Crystal; Case; Method; Remark; Result
O vacancy with added H near the amorphous Al2O3/amorphous InGaZnO4 interface; 1.2 Å into the a-Al2O3 from interface 1; HISS; "one site in one model; includes a wider rearrangement of the stack; a lower structure may be missing; the passivant doesn't stay bonded at the defect; not checked against measurements"; energy of reaction for passivation, atoms referenced to H2 molecules, Fermi energy at midgap of a-InGaZnO4 (negative = exothermic) -2.44 eV
O vacancy with added H near the amorphous SiO2/amorphous InGaZnO4 interface; 0.8 Å into the a-InGaZnO4 from interface 1; HISS; "one site in one model; a lower structure may be missing; the passivant doesn't stay bonded at the defect; includes a wider rearrangement of the stack; not checked against measurements"; energy of reaction for passivation, atoms referenced to H2 molecules, Fermi energy at midgap of a-InGaZnO4 (negative = exothermic) -2.29 eV
substitutional Al on an Ga site with added H near the amorphous Al2O3/amorphous InGa3Zn2O8 interface; 0.3 Å into the a-InGa3Zn2O8 from interface 1; HISS; "one site in one model; not checked against measurements"; energy of reaction for passivation, atoms referenced to H2 molecules, Fermi energy at midgap of a-InGa3Zn2O8 (negative = exothermic) -2.05 eV
O vacancy with added H near the amorphous HfO2/amorphous InGa3Zn2O8 interface; 0.7 Å into the a-InGa3Zn2O8 from interface 2; HSE06 hybrid DFT; "one site in one model; a lower structure may be missing; the passivant doesn't stay bonded at the defect; a nearby site is lower; a lower state of another sort isn't counted; includes a wider rearrangement of the stack; its depth differs with its charge; not checked against measurements"; energy of reaction for passivation, atoms referenced to H2 molecules, Fermi energy at midgap of a-InGa3Zn2O8 (negative = exothermic) -1.48 eV
oxygen vacancy with 2 incorporated hydrogen atoms near the interface of amorphous Al2O3 on amorphous In3GaZn2O8; 0.4 Å into the a-Al2O3 from interface 2; HSE06 hybrid DFT; "one site in one model; a nearby site is lower; a lower state of another sort isn't counted; includes a wider rearrangement of the stack; a lower structure may be missing; the passivant doesn't stay bonded at the defect; the defect moves or rebonds away from this site; its depth differs with its charge; not checked against measurements"; energy of reaction for passivation, atoms referenced to H2 molecules, Fermi energy at midgap of a-In3GaZn2O8 (negative = exothermic) -2.16 eV
In vacancy with added H near the amorphous HfO2/amorphous In3GaZn2O8 interface; 3.2 Å into the a-In3GaZn2O8 from interface 1; r2SCAN meta-GGA; "one site in one model; not checked against measurements"; energy of reaction for passivation, atoms referenced to H2 molecules, Fermi energy at midgap of a-In3GaZn2O8 (negative = exothermic) -2.27 eV